Simulation summary

| formula | system | functional | remark | log10 of the binding constant at 25 °C |
|---|---|---|---|---|
| reaction [Ga(H2O)6]³⁺ + C3H4N2 ⇌ [Ga(C3H4N2)(H2O)5]³⁺ + H2O in aqueous solution | ligand, in any protonation state: pyrazole | ωB97M-V/SMD//B3LYP-D4 with 12 explicit outer waters plus a DLPNO-CCSD(T) correction found without them | the same calculation in ωB97M-V/SMD missed its lab check; the method's mean absolute error on like measurements is 2.3 log units | 2.7 |